DFT results

formula  space group  theory  formation energy [eV/atom]
TlBiTeSe  R3m  HSE06+D3  -0.39
MgAl<sub>2</sub>Ti<sub>5</sub>N<sub>9</sub>H<sub>2</sub>  R3m  r2SCAN meta-GGA  -1.43
K<sub>2</sub>MnV<sub>2</sub>O<sub>7</sub>  C2/c  r²SCAN+rVV10  -2.50
CsRu<sub>2</sub>P<sub>2</sub>  I4/mmm  r2SCAN meta-GGA  -0.75